HSE06 hybrid DFT predicts that sodium diselenide [#12] (in the NaS lattice) has a calculated direct band gap of 1.790 eV.
PET-MAD-S 1.6 (machine-learned potential) predicts that SnGe6Si [P3m1] (at 1.5 GPa) (remark: without LO-TO splitting) has a highest optical phonon frequency at Γ of 376 cm-1.
SevenNet-l3i5 (machine-learned potential) predicts that CsIBr6 [#166] (remark: without LO-TO splitting) has a highest optical phonon frequency at Γ of 145 cm-1.
r²SCAN+rVV10 gives Sc3In2N5 [#166] a calculated direct band gap of 2.211 eV.
DFT (PBEsol) gives YNi4Ge [Cmmm] (remark: without LO-TO splitting) a highest optical phonon frequency at Γ of 322 cm-1.
r²SCANh predicts that GaAl3PAs3 [#8] has a calculated E_gap of 2.23 eV.
r2SCAN meta-GGA predicts that Sr6AsN [#12] (-1% strain applied along the [100] axis) (remark: without LO-TO splitting) has a highest optical phonon frequency at Γ of 273 cm-1.
HSE06 hybrid DFT predicts that AlGaS2Te [#9] has an enthalpy of formation of -0.84 eV per atom.
rVV10 gives SnPtS2Se2 [#156] a lowest optical-branch frequency at the BZ center (negative for an imaginary mode) of 28.62 cm-1.
HSE06 hybrid DFT gives Pb2SnSTe2 [#156] ((0001) in-plane biaxial strain of -0.8%) a volume per atom of 30.9 A^3/atom.
r2SCAN meta-GGA predicts that Mg2ZnHgS4 [#111] has a lowest optical-branch frequency at the BZ center (negative for an imaginary mode) of 44.45 cm-1.
HSE06 hybrid DFT predicts that Hf5Mg [#123] has a volume per atom of 22.8 A^3/atom.
DFT-LDA gives NbCuCo4 [F-43m] a magnetic moment of 0.46 μB per atom.
rVV10 predicts that Se5S3 [#1] (under an applied pressure of 6 GPa) (remark: without LO-TO splitting) has a highest optical phonon frequency at Γ of 382 cm-1.
HSE06 hybrid DFT predicts that BaPb5Sr2Ta4O18 [#174] has a calculated E_gap of 3.59 eV.
r2SCAN meta-GGA predicts that Fr4ZnAs2 [#166] (remark: without LO-TO splitting) has a highest optical phonon frequency at Γ of 321 cm-1.